compound, system, theory, remark, result
CH3CCHCCH on the Si-terminated (111) surface of NiSi2, -, RPBE//rev-vdW-DF2, the same calculation in rev-vdW-DF2 missed its lab check, formation energy (against CH4(g) and H2(g)) 6.94 eV
interstitial Cl in amorphous In-Zn oxide (In:Zn = 1:2), "at a site where it rests at charge -1 as a chloride ion, with Cl bonded to Zn at 2.47 Å, Zn at 2.50 Å, Zn at 2.61 Å, In at 2.65 Å, Fermi level at the conduction band minimum, against ½Cl2", DD-PBE0, a learned potential made the glass; not checked against measurements; one site in one model, formation energy (charge -1) -1.33 eV
carbon adatom on Si-terminated PtSi(011) (axes chosen so that b < a < c), -, RPBE//rev-vdW-DF2, the same calculation in rev-vdW-DF2 missed its lab check, formation energy (against CH4(g) and H2(g)) 3.60 eV
interstitial oxygen near the interface between amorphous SiO2 and the underlying amorphous InGaZnO4, "host a-SiO2, depth from interface 2: 1.6 Å, bonded neighbors: 2 O at q = +2, 2 Si at q = -2, Fermi level: VBM of a-InGaZnO4, reservoir: O2 molecules", r2SCAN, one site in one model; its depth differs with its charge; not checked against measurements, formation energy (charge +1) 2.55 eV
interstitial O in amorphous Ga-Zn oxide (Ga:Zn = 1:1), "at a site where it rests at charge 0 as a peroxide ion, with O bonded to Zn at 1.99 Å, Ga at 2.01 Å, and O bonded to Ga at 1.89 Å, Fermi level at the conduction band minimum, against ½O2", HISS, "a learned potential made the glass; not checked against measurements, and a related check on crystals missed; a single hole may be bound too weakly; one site in one model; includes a lasting rearrangement of the glass", formation energy (charge -1) -0.42 eV
Si4O5N2/Si(001) interface with a nearby nitrogen vacancy, "0.1 Å from interface 2 on the amorphous Si4O5N2 side, bonded to 3 Si atoms, E_F at the valence-band top of Si, relative to molecular N2", HISS, one site in one model; the defect moves or rebonds away from this site; not checked against measurements, formation energy (charge +1) 2.24 eV; formation energy (charge 0) 3.59 eV
the Cu adatom on fcc Cu(331), ideal cut, RPBE, not checked against measurements, formation energy (against the bulk) 0.28 eV
CH2C(CH)CH2 adsorbed on the nitrogen-terminated (10-11) face of epsilon-phase TaN, -, rev-vdW-DF2, this method missed its lab check, formation energy (against CH4(g) and H2(g)) 2.54 eV